Ca4SiN4 [P21/c] was studied in Kwant, on bands from HSE06 with spin-orbit coupling (remark: or less), where its forward-bias peak tunneling current equals -6 log₁₀ of A/cm² and its J_tunnel at 0.3 V reverse bias equals -6 log₁₀ of A/cm². ilmenite NaSbO3 [R-3] was studied in Kwant, on bands from HSE06 with spin-orbit coupling (remark: or less, for an indirect gap, without phonons), where its forward-bias peak tunneling current equals -6 log₁₀ of A/cm² and its J_tunnel at 0.3 V reverse bias equals -6 log₁₀ of A/cm². Within Kwant, on bands from HSE06 with spin-orbit coupling, Ca3SnH2 [Cmcm, No. 63] is found to have a forward-bias peak tunneling current of 0.8 log₁₀ of A/cm², an area-specific tunnel resistance at V = 0 of -2.6 log₁₀ of Ω cm² and a J_tunnel at 0.3 V reverse bias of 3.3 log₁₀ of A/cm².